Calculated properties

| formula | symmetry | system | functional | remark | result |
|---|---|---|---|---|---|
| single fluorine atom substituted into the molybdenum lattice 4.4 Å beneath the (110) face | - | structural relaxation displaces fluorine from the site | BEEF-vdW on rescaled rev-vdW-DF2 geometries | the same calculation in rev-vdW-DF2 missed its lab check on pure metals | substitution energy of F for Mo (F referenced to gas-phase HF minus ½ H2, Mo to solid Mo) 3.83 eV |
| polar orthorhombic (Pca21) Hf0.5Zr0.5O2 with La on 3.12% of the cation sites, Al on 3.12% of the cation sites and compensating vacancies on 1.56% of the O sites | - | stress-free, one quasi-random Hf15Zr15LaAlO63 cell | PBEsol | not checked against measurements | Hill bulk modulus, B_H 191 GPa; Hill shear modulus, G_H 100 GPa |
| surface-hydroxylated anatase TiO2(001) (4.7 OH_t/nm²) | - | C atom (bonded to 3 H and N; one of 2 alike) of intact adsorbed SiMe3(NMe2), coverage = 0.78/nm2 | r2SCAN ΔSCF on r2SCAN+rVV10 geometries | its lab check passed, but had no case like this; the real surface's full reconstruction is left out; at best metastable, as a reacted form is lower | C 1s XPS binding energy referred to the vacuum level of the surface before adsorption and calibrated to a single measured peak 290.57 eV |
| ion-pair production in the gas phase (e + BCl3(AsH3) → BCl2(AsH3)⁺ + Cl⁻ + e) | - | - | r2SCAN-D4//ωB97X-D3(BJ) | not checked against measurements | reaction threshold energy from thermochemistry at 0 K 7.01 eV |
| amorphous In-Ga-Zn oxide (In:Ga:Zn = 2:2:1) | - | In atom (with a share of the trapped electrons; neighbours O at 2.19, 2.28, 2.39 and 2.47 Å; nearest metal In at 2.80 Å; 2.52 Å from the defect) at interstitial H (charge -1; as a hydroxyl; nearest metals Zn at 2.2 Å, In at 2.5 Å, In at 2.6 Å, Ga at 2.7 Å and Zn at 2.7 Å) | LAK on r2SCAN geometries | such values missed their lab check, which had only other elements; a learned potential made the glass; metals trap two of the electrons, and in HSE06 such forms are almost never as stable as charge +1; includes a lasting rearrangement of the glass; the sign means little, as η is near 1 | ¹¹⁵In NQCC (C_Q) 278 MHz; quadrupole asymmetry parameter η 0.96 |
| HfO2 | Pca21 | vacancy of Hf, net spin 1 μB at charge -3 and 0 μB at charge -4, in a metastable form at charge -4 | HSE06 | one charge is never the lowest (negative U); such values missed their lab check | ΔE_rel at q = -3, initial geometry q = -4 1.37 eV; Huang–Rhys factor S for relaxation in charge state -3 from the geometry of charge state -4 42; 1D effective phonon energy ħΩ, charge -3, -3/-4 CCD 28 meV; ΔE_rel at q = -4, initial geometry q = -3 1.70 eV; Huang–Rhys factor S for relaxation in charge state -4 from the geometry of charge state -3 51; 1D effective phonon energy ħΩ, charge -4, -3/-4 CCD 30 meV |
| Mg in place of one Si atom in the top plane of the Si-terminated IrSi(011) surface | - | axes b < a < c | BEEF-vdW on rescaled rev-vdW-DF2 geometries | the same calculation in rev-vdW-DF2 missed its lab check on pure metals | reaction energy ΔE for host + Mg(s) → Mg-substituted host + Si(s) 0.33 eV |
| P segregated to the Σ11 (113)[1-10] symmetric tilt GB in face-centred cubic Ir | - | 1.17 at/nm² of solute | PBEsol | the same calculation in r2SCAN missed its lab check | solute segregation energy from its most stable site in bulk Ir to the most favourable segregation site (negative for exothermic segregation) -0.98 eV |
| porous organosilicate glass (SiCOH) with two methyl groups to three Si (modelled as Si27C18O45H54) | - | reaction Si-O + HBr → Si-Br + H-O of one molecule with one Si-O bond, at one 1.64 Å bond picked for a low transition state, with the attacked Si bonded to 3 O and 1 C, and the leaving O to 2 Si at an angle of 128° to the bond | r2SCAN+rVV10 | not checked against measurements; the glass is a bond-switching model | reactant complex energy with respect to the isolated molecule and the empty glass -0.34 eV |
| gaseous TaClBr | - | name: bromochlorotantalum | CCSD(T)//ωB97X-D3(BJ) | not checked against measurements; a ground state's spin is unsure | vertical IP 7.99 eV; first adiabatic ionization energy 7.74 eV; vertical electron affinity (VEA) 1.61 eV; EA (adiabatic) 1.63 eV; first VDE of the corresponding monoanion 1.67 eV |
| OZn | - | zinc-site erbium, q = +1, n_def = 1 × 10²⁰ cm⁻³, no scattering by free carriers | PBEsol (partly with r2SCAN force constants) + T-matrix and Boltzmann transport | the same calculation in r2SCAN missed its lab check on dopants that give free carriers; the defect's scattering is probably a little low | lattice thermal conductivity perpendicular to the c axis at 300 K 25.8 W/m·K; lattice contribution to the thermal conductivity in the c direction at 300 K 26.8 W/m·K |
| hexagonal HgPbSr | P63mc, no. 186 | relaxed using the r2SCAN functional | r2SCAN + Boltzmann transport with a constant mean free path | this method missed its lab check | weak-field ordinary Hall coefficient at 295 K with the magnetic field along the a axis -80.7 ×10⁻¹⁰ m³/C; ordinary Hall resistivity per unit field ρ_H/B at 295 K for weak B along c (negative for electron-like conduction) -67.5 ×10⁻¹⁰ m³/C; low-field ordinary Hall constant at 295 K, averaged over field directions (positive if hole-like) -76.3 ×10⁻¹⁰ m³/C |
| an isolated pair of neutral O and Cd atoms | - | lowest electronic state found, relative to the separate atoms | scalar-relativistic r2SCAN | not checked against measurements | two-body interaction energy at 0.2 Å separation 7259.6 eV; two-body interaction energy at 0.25 Å separation 4495.0 eV; two-body interaction energy at 0.3 Å separation 2934.4 eV; two-body interaction energy at 0.35 Å separation 2016.6 eV; two-body interaction energy at 0.4 Å separation 1445.8 eV; two-body interaction energy at 0.45 Å separation 1059.7 eV |
| adsorbed Co(CO)3 on the Si-terminated (111) surface of CoSi2 at a preadsorbed Si coverage of 16.1 atoms nm⁻² | - | slab cell with a surface area of 1.12 nm² | RPBE//rev-vdW-DF2 | the same calculation in rev-vdW-DF2 missed its lab check on clean surfaces; an adsorbed state may be short-lived | E_ads − E_ads(clean surface), positive if weaker 0.69 eV |
| a-In–Ga–Zn–O with cation ratio In:Ga:Zn = 2:3:1 | - | Ga atom (neighbours O at 1.82, 1.84 and 1.84 Å; nearest metal Ga at 3.16 Å; 1.8 Å from the defect) with the most spin in its sphere at an O vacancy (charge +1; the missing O was bonded to 1 In and 2 Ga; nearest metals Ga at 1.8 Å, In at 2.1 Å, Ga at 2.6 Å, Ga at 3.4 Å and Ga at 3.7 Å) | HSE06 on r2SCAN geometries | not checked against measurements; a learned potential made the glass; this method's Ga and In couplings were 30 to 70% too small in two measured radicals; the isotropic part lacks core polarization; this form is never the stable one in HSE06 | A_iso(⁶⁹Ga) 923 MHz; principal value of A(⁶⁹Ga) with the smallest magnitude 875 MHz; intermediate-magnitude principal value of the ⁶⁹Ga hyperfine tensor 877 MHz; largest-magnitude principal component of the gallium-69 hyperfine interaction 1019 MHz |
| amorphous indium-zinc oxide (1:1 In:Zn) | - | O atom (bonded to 3 In and 1 Zn; 3.50 Å from the defect) at an O vacancy holding one H (charge +1; as H on metal; the missing O was bonded to 1 In and 3 Zn; nearest metals Zn at 1.9 Å, Zn at 2.0 Å, Zn at 2.1 Å, Zn at 2.7 Å and In at 3.0 Å) | LAK on r2SCAN geometries | such values missed their lab check; a learned potential made the glass; includes a lasting rearrangement of the glass; the sign means little, as η is near 1 | ¹⁷O quadrupolar coupling constant C_Q -2.49 MHz |
| AcBbA BcCaB → AcBbA CaAbC sliding pathway of bilayer α-In2Se3 with its four-coordinate sides face to face | - | with +2% biaxial strain applied, stacking notation starts at the bottom, capitals mark anions | rev-vdW-DF2 | not checked against measurements | monolayer 2D elastic constant C11 57.4 N/m; monolayer 2D elastic constant C12 21.7 N/m |
| cubic CaF2 | - | calcium-site phosphorus | G₀W₀@r2SCAN + r2SCAN relaxation energies | an unsure finite-size correction; the host's gap may be too narrow; not converged with the cell's size; not checked against measurements | (3+/+) thermodynamic transition level above the valence band edge 5.19 eV |
| gaseous SiH2ClI⁻ | - | doublet, anion of: chloroiodosilane | ωB97X-D3(BJ) | - | energy of zero-point vibrations 0.478 eV; minimum harmonic frequency ω_min 119 1/cm; largest harmonic wavenumber 2188 1/cm |
| magnesium- and titanium-codoped wurtzite GaN, with 8.33% and 8.33% of cation sites occupied, respectively | - | (0001) film, 0% biaxial strain, one Ga40Mg4Ti4N48 SQS | r2SCAN+rVV10 | not checked against measurements | squared thickness-mode coupling factor k_t² 2.7 % |
| amorphous indium-gallium oxide (1:2 In:Ga) | - | O atom (of a hydroxyl; neighbours Ga at 2.08 Å (which has 6 O), Ga at 2.09 Å (6 O), In at 2.26 Å (4 O); H at 0.969 Å; 0.97 Å from the defect) at interstitial H (charge -1; as a hydroxyl; nearest metals Ga at 2.3 Å, Ga at 2.5 Å, In at 2.7 Å, Ga at 2.9 Å and In at 3.1 Å) | r2SCAN ΔSCF | a learned potential made the glass; metals trap two of the electrons, and in HSE06 such forms are almost never as stable as charge +1; without the cell's charged background, about 0.2 eV higher per unit of positive charge | oxygen 1s core-level binding energy minus its mean value in the film without defects 1.68 eV |
| chromium-doped ZrO2 in the polar Pca2_1 phase, Cr on 12.5% of cation sites with compensating V_O on 3.12% of O sites | - | fully relaxed (zero stress), one Zr28Cr4O62 SQS realization, single ferroelectric domain, Voigt axes 1 ∥ long lattice vector and 3 ∥ P counted from fluorite | LDA | not checked against measurements | stiffness tensor element c11 359 GPa; stiffness tensor element c22 371 GPa; stiffness tensor element c33 374 GPa; stiffness tensor element c23 141 GPa; stiffness tensor element c13 129 GPa; stiffness tensor element c12 159 GPa |
| dissociative electron attachment to gas-phase CF3SO3H yielding H⁻ and CF3SO3 | - | parent molecule: trifluoromethanesulfonic acid | B2GP-PLYP-D3(BJ)//ωB97X-D3(BJ) | not checked against measurements | reaction threshold energy from thermochemistry at 0 K 4.12 eV |
| InGaZnO4 (amorphous, low density, 4.75 g/cm³) | - | O atom (bonded to 1 In, 1 Ga and 1 Zn; 3.70 Å from the defect) at interstitial H (charge +1; as a hydroxyl; nearest metals Ga at 2.2 Å, Zn at 2.3 Å, Zn at 2.4 Å, In at 3.1 Å and Ga at 3.1 Å) | r²SCAN | not checked against measurements; a learned potential made the glass; includes a lasting rearrangement of the glass; without the cell's charged background, about 0.2 eV higher per unit of positive charge; with the core hole its sign may differ | initial-state ΔBE(O 1s) vs. the O mean in the defect-free film 0.18 eV; O 1s binding energy shift without final-state effects, relative to the same atom in the absence of the defect -0.02 eV |
| free pair of neutral sulfur and copper atoms | - | lowest state found, head-on (180° c.m. scattering), c.m. energies | scalar-relativistic CCSD(T) | not checked against measurements | turning-point distance for a collision energy of 1 eV 1.566 Å; turning-point distance for a collision energy of 3 eV 1.493 Å; turning-point distance for a collision energy of 10 eV 1.340 Å; turning-point distance for a collision energy of 30 eV 1.136 Å; turning-point distance for a collision energy of 100 eV 0.885 Å; turning-point distance for a collision energy of 300 eV 0.687 Å |
| O atom adsorbed on Rh(111) at an O precoverage of 9.9 nm⁻² | - | slab cell with a surface area of 1.01 nm² | rev-vdW-DF2 | - | sum of net atomic Bader charges over the adsorbate -0.66 e; work-function difference between the surface with and without the adsorbate 0.04 eV; highest harmonic vibrational frequency of the adsorbate 493 1/cm |
| the reaction SiH2F2* → SiHF2* + H* on Si-terminated PtSi(011) (axes b < a < c) | - | - | harmonic transition-state theory on optB88-vdW//rev-vdW-DF2 | the same calculation in rev-vdW-DF2 missed its lab check on barriers | decadic logarithm of the forward rate coefficient in s⁻¹ at 200 °C 7.6; decadic logarithm of the forward rate coefficient in s⁻¹ at 300 °C 8.3; decadic logarithm of the forward rate coefficient in s⁻¹ at 400 °C 8.8; base-10 logarithm of the per-site reverse rate constant in s⁻¹ at 300 °C and unit coverages -1.0; log10 of the reactive sticking coefficient at 300 °C -4.3 |
| zinc cluster (n = 4) on a bare alpha-phase Al2O3(0001) substrate | - | prior to any reaction with the substrate | PBEsol | the same calculation in r2SCAN+rVV10 missed its lab check; the flat form isn't level | energy of the heaped or upright form less the flat-lying form -0.16 eV |
| biaxially strained Cl-covered Si(001)-(2×1), ε = −1.5% | - | reaction SiH4(g) + Cl* → H* + SiH3Cl(g) (exchange with a surface group; the two bonds swap partners) at a surface Si atom, in-plane supercell area 2.29 nm² | rev-vdW-DF2//r2SCAN+rVV10 | not checked against measurements; includes a rearrangement after desorption | overall activation energy, largest rise from any state to a later one, with desorption included 1.55 eV |
| Ni atom at the [1-100]-axis symmetric tilt grain boundary on the (11-22) plane of hcp Ru | - | 1 solute atom per 0.95 nm² | RPBE | only its sign in r2SCAN was checked against measurements | free-surface minus interface segregation energy per solute atom (Rice-Wang, negative = embrittling), with the most stable site on either fracture surface -0.56 eV |
| a-In–Ga–Zn–O with cation ratio In:Ga:Zn = 1:1:4 | - | Ga atom (bonded to 4 O; 3.04 Å from the defect) at interstitial H (charge -1; as a hydroxyl; nearest metals Zn at 2.5 Å, In at 2.5 Å, Zn at 2.6 Å, Zn at 2.6 Å and In at 2.7 Å) | r²SCAN | such values missed their lab check; a learned potential made the glass; it may ionize in a larger cell; metals trap two of the electrons, and in HSE06 such forms are almost never as stable as charge +1; includes a lasting rearrangement of the glass | ⁷¹Ga NMR quadrupolar coupling parameter C_Q 13.6 MHz; quadrupole asymmetry parameter η 0.58 |
| SiO2 layer on the 4H-SiC(11-20) surface | - | C atom (bonded to 1 O at 1.45 Å and 3 Si at 1.86 to 1.92 Å; 2.2 Å from the defect's centre; 0.7 Å into the 4H-SiC from the interface) at a Si dangling bond (backed by three C) with added F (charge 0; 0.2 Å into the 4H-SiC from the interface) in a stack | HSE06 ΔSCF | atoms' shifts narrowly missed their lab check; one small model of the interface | C 1s core-level shift (CLS) referenced to the same atom in the defect-free cell 0.05 eV |